Si (Fd-3m) doped with 0.781 at.% substitutional Mn (3.9×10²⁰ cm⁻³) (periodic dopants in charge state q = 0, undoped lattice parameters from r2SCAN, w/o SOC) was studied in LAK on r2SCAN geometries (remark: not checked against measurements), where its band velocity relative to the undoped band's (corrected for the array's band folding, conduction band, at the level that one electron per dopant would reach) equals 0.98, its spectral weight kept by the unfolded band (conduction band, at the level that one electron per dopant would reach) equals 93 %, its share of the band on Mn (conduction band, at the level that one electron per dopant would reach) equals 7.0 % and its share of the band on the replaced atom before doping (conduction band, at the level that one electron per dopant would reach) equals 0.8 %.
An In atom (bonded to 4 O and 1 H; to 4 O without the defect; 1.94 Å from the defect) at an O vacancy holding one H (charge +1; as H on metal; the missing O was bonded to 2 In and 1 Ga; nearest metals In at 2.0 Å, Ga at 2.0 Å, In at 2.1 Å, Ga at 3.2 Å and Zn at 3.6 Å) in amorphous In-Ga-Zn oxide (In:Ga:Zn = 2:1:2) was studied in DFT-r2SCAN (remark: such values missed their lab check, which had only other elements; a learned potential made the glass; includes a lasting rearrangement of the glass), where its quadrupole coupling C_Q of ¹¹⁵In equals 273 MHz and its field-gradient asymmetry η equals 0.72.
NH$_{2}$ on (0001)-oriented ruthenium with a preadsorbed MeCp density of 1.9 × 10¹⁴ cm⁻² (1.59 nm² of surface per periodic cell) was studied in RPBE//rev-vdW-DF2 (remark: the same calculation in rev-vdW-DF2 missed its lab check on clean surfaces; the clean surface's cell may differ in width), where its change in adsorption energy from the clean surface (positive if weaker) equals 0.22 eV.
Within r2SCAN on HSE06 geometries, an Os atom occupying a Ti lattice site in tetragonal SrTiO$_{3}$ (charge +3, spin 1/2, about C1 symmetry, nucleus: O with 1 Os at 1.87 Å, 1 Ti at 2.16 Å and 2 Sr at 2.81 to 2.82 Å, 1.87 Å from the atom with the most spin, mean of 2 alike) (remark: some of the distortion may be the host's own; the sign means little, as η is near 1) is found to have a quadrupole coupling eQVzz/h of ¹⁷O of 3.26 MHz.
Within DFT-HSE06, a Sc atom occupying a Si lattice site next to a Ti atom occupying a Si lattice site in 4H-SiC (space group P6$_{3}$mc) (4H polytype, charge 0, spin 1/2, on the quasi-cubic site of Si and the quasi-cubic site of Si, about C1 symmetry, nucleus: Ti with 4 C at 1.93 to 2.02 Å, part of the defect, 5.13 Å from the atom with the most spin) is found to have a net spin on the atom (in its Voronoi cell) of -0.003 electrons and a net d spin on the atom (in its PAW sphere) of -0.002 electrons.
The band of the bend of OH bonded to two Hf (mixed with the Hf-O stretch of OH bonded to Hf; the 5th highest in wavenumber of 7 such; one mode per cell) at the reacting site before the step O-H* + O-Hf(OH)3* → (O)2Hf(OH)2* + H2O (earlier: HfCl4 binds at O-H and loses Cl as HCl, then H2O replaces the grafted group's Cl with OH, releasing HCl (three times)) on hydroxylated m-HfO$_{2}$($\bar{1}$11) surface (OH coverage: 2.3 nm⁻² terminal, 2.3 nm⁻² bridging) (cell covering 1.3 square nanometres) was studied in rev-vdW-DF2 (remark: such values missed their lab check in r2SCAN+rVV10), where its harmonic wavenumber equals 678 cm-1.
A vacant O site next to interstitial H in alpha-quartz GeO$_{2}$ (space group P3$_{1}$21) (charge +1, C1 symmetry, local vibrational mode: the 4th highest of 4, mostly of atoms other than the defect's H, in a phonon gap) was studied in DFT-r2SCAN, where its share of the mode's kinetic energy (on an O 1.00 Å from the defect's H) equals 0.58, its share of the mode's kinetic energy (on a nearby O) equals 0.09 and its share of the mode's kinetic energy (on the defect's H) equals 0.04.
A Ga atom (bonded to 4 O; to 5 O without the defect; 2.22 Å from the defect) at an O vacancy holding one H (charge +1; as H on metal; the missing O was bonded to 3 Ga; nearest metals Ga at 1.9 Å, Ga at 2.2 Å, Ga at 2.6 Å, Ga at 2.7 Å and Ga at 2.9 Å) in Ga$_{2}$O$_{3}$ (amorphous) was studied in LAK on r2SCAN geometries (remark: such values missed their lab check; a learned potential made the glass), where its quadrupole coupling C_Q of ⁷¹Ga equals 28.6 MHz.
oxygen interstitial (O_i) in low-density amorphous InGaZnO$_{4}$, density 5.53 g/cc (at a site where it rests at charge 0 as a peroxide ion, with O bonded to Zn at 2.00 Å, In at 2.16 Å, and O bonded to Zn at 2.06 Å, Zn at 2.11 Å, In at 2.28 Å, Fermi level at the conduction band minimum, against ½O2) was studied in DFT-HSE06 (remark: a learned potential made the glass; not checked against measurements, and a related check on crystals missed; one site in one model; includes a lasting rearrangement of the glass), where its formation energy (charge -2) equals -1.06 eV.
an extra Y atom in organosilicate glass (SiCOH) with one methyl group to each Si (charge 0, mean over cells' lowest sites) was studied in DFT-r2SCAN (remark: not checked against measurements; the glass is a bond-switching model), where its solution energy (against bulk Y) equals 0.90 eV and its solution energy (against a free Y atom) equals -3.21 eV.
Within r2SCAN ΔSCF on HSE06 geometries, a Si atom (bonded to 3 Si at 2.36 to 2.50 Å; 2.0 Å from the defect's centre; 7.8 Å into the Si from the other interface) at a Si vacancy (charge 0; 7.5 Å into the Si from the interface) in a stack of coherently strained Si$_{0.75}$Ge$_{0.25}$ on (001) silicon (remark: atoms' shifts narrowly missed their lab check; one small model of the interface; the frozen core made Si's shifts 12% too large in test molecules) is found to have a core-level Si 2p binding-energy shift (relative to the same atom without the defect) of -0.08 eV.
Within HSE06-D3(BJ) on r2SCAN+rVV10 geometries, atomic chlorine (one atom) on freestanding 1L 1H-WS$_{2}$ with one vacancy in the top S sublayer (permeation TS) (remark: bonds of the sheet break open) is found to have a net spin moment of 1 μB and a calculated gap between the filled and empty levels at Γ (in a periodic sheet of 80 atoms) of 0.66 eV.
The reaction O-H* + Al(acac)3 → O-Al(acac)2* + Hacac (first ligand exchange) on hydroxylated α-Al2O3(0001), with 15.3 bridging OH per nm² (1.37 nm² cell) was studied in HSE06-D3(BJ)//r2SCAN+rVV10 (remark: r2SCAN+rVV10 missed its lab check on barriers; a higher saddle may lie on the way; other bonds change too), where its overall barrier (largest rise from any state to a later one, desorption included) equals 1.40 eV.
A F atom occupying a N lattice site next to a vacant N site in BN (space group F$\bar{4}$3m) (in the lowest-energy configuration along its migration path) was studied in DFT-PBEsol (remark: the pair may not be bound; a rival form or path lies close; not checked against measurements), where its relaxation volume (charge +3, Fermi level at the valence band top) equals 3.9 Å³ and its relaxation volume (charge +3, Fermi level at the conduction band bottom) equals 5.2 Å³.
Ga on Mg's site next to N on O's site in MgO (space group Fm-3m) (charge 0, C4v symmetry, local vibrational mode: the only one, mainly a stretch of Ga-N) was studied in HSE06 at r2SCAN's lattice (remark: its lab check passed, but had no case like this; may lie within the host's longitudinal optical band), where its harmonic wavenumber equals 723 cm-1.
Within optB88-vdW on rev-vdW-DF2 geometries, an ordered monolayer of the phosphonic acid C8H19O3P (R-PO(OH)2 → RPO3* + H2, R = octyl) on (111) face of bare nickel (3.21 molecules/nm², 1 per cell) (remark: not checked against measurements; noisy by about 0.05 eV) is found to have a work function of the uncoated surface of 5.39 eV.
Within LC-ωPBE-D3(BJ)/SMD//B3LYP-D4, the aqueous oxidation of the Si-B bond of SiH2(OH)-BH3⁻ (a cluster model of boron-doped silicon) by H2O2 with F⁻ (3 further explicit waters, etchant at 1 mol/L, its parts already together, one-step oxidation) (remark: this method missed its lab check; continuum solvation is poor at so high a charge) is found to have a Gibbs energy of the reactant complex relative to the separated reactants (25 °C) of 25.2 kJ/mol, a Gibbs energy of the transition state relative to the separated reactants (Si-O forms, B-O forms, Si-B breaks, O-O breaks and H transfer, 25 °C) of 151.7 kJ/mol and a Gibbs energy of the product complex relative to the separated reactants (25 °C) of -453.6 kJ/mol.
Ca on Al's site next to Y on Al's site in wurtzite AlN (space group P63mc) (charge +1, spin 1, about Cs symmetry, nucleus: Al with 4 N at 1.85 to 1.95 Å, 1.95 Å from the atom with the most spin, mean of 2 alike) was studied in DD-PBE0 on HSE06 geometries, where its quadrupole coupling eQVzz/h of ²⁷Al equals 9.64 MHz and its net spin on the atom (in its Voronoi cell) equals -0.001 electrons.
Within RPBE ΔSCF on r2SCAN+rVV10 geometries, a C atom (in C2H6In; bonded to 3 H and In; one of 2 alike) of the adsorbed product of the step InMe3 → InMe2* + Me* on clean (111) surface of platinum (coverage 0.94 × 10¹⁴ cm⁻²) (remark: not checked against measurements; the program warned about the relaxation's electronic state; the product may have lower forms) is found to have a core-level C 1s binding-energy shift (relative to C bonded to 3 H and In in gaseous InMe3, after adding the adsorbate-free surface's work function) of -1.20 eV.
Si on Hf's site next to W on Hf's site in HfZrO4 (space group Pc) (polar orthorhombic phase, Hf and Zr in alternate (001) planes, charge -1, spin 3/2, about C1 symmetry, nucleus: Hf with 7 O at 2.04 to 2.31 Å, 3.44 Å from the atom with the most spin) was studied in DD-PBE0 on HSE06 geometries (remark: hardly checked against measurements for such a metal; the isotropic part lacks core polarization), where its isotropic ¹⁷⁷Hf hyperfine coupling a equals 5.09 MHz and its axial ¹⁷⁷Hf hyperfine coupling b (A∥ = a + 2b) equals 0.21 MHz.
Interstitial Ar in Mo$_{3}$Si (space group Pm$\bar{3}$n) (most stable position, Ar coordination: 3 Mo + 2 Si) was studied in DFT-r2SCAN, where its vibrational energy ħω of Ar in the fixed host (lowest of three modes) equals 27 meV, its vibrational energy ħω of Ar in the fixed host (middle of three modes) equals 49 meV and its vibrational energy ħω of Ar in the fixed host (highest of three modes) equals 49 meV.
The etch step (*Ge)GeCl3 + Br(g) → *Ge• + GeBrCl3(g) (Br• breaking the last Ge-Ge back bond; once the site has reacted with 2 Cl2) on (2×1)-reconstructed Ge(100) carrying one Cl on every dimer atom (simulation cell with a 1.28 nm² cross-section parallel to the surface) was studied in r2SCAN+rVV10 (remark: this method missed its lab check on barriers; includes the strain of a crowded layer; semilocal DFT tends to lower or remove radicals' barriers), where its activation barrier (from the adsorbed state) equals 0.45 eV and its reverse barrier (from the adsorbed products) equals 3.19 eV.
Within dielectric-dependent r2SCAN hybrid on r2SCAN geometries, the C vacancy at the 90° Shockley partial in C (space group Fd$\bar{3}$m) (Burgers vector 1/6⟨112⟩, line along ⟨110⟩, glide plane (111), core structure: glide set, with the double-period reconstruction, one defect per 10.1 Å of line) (remark: the same calculation in r2SCAN missed its lab check in Si) is found to have a binding energy to the dislocation (positive if they attract, Fermi level at mid-gap, charge 0 at the core and -1 in the bulk) of 2.60 eV.
ZrS$_{2}$ (space group P$\bar{3}$m1) (1T, tension along [0001], other stresses relaxed) was studied in r2SCAN+rVV10, where its strain energy (at 1% tensile strain) equals 0.2 meV/atom, its strain energy (at 2.5% tensile strain) equals 1.4 meV/atom, its strain energy (at 5% tensile strain) equals 4.9 meV/atom, its strain energy (at 7.5% tensile strain) equals 9.5 meV/atom, its strain energy (at 8.8% tensile strain) equals 12.0 meV/atom and its strain energy (at 10% tensile strain) equals 14.6 meV/atom.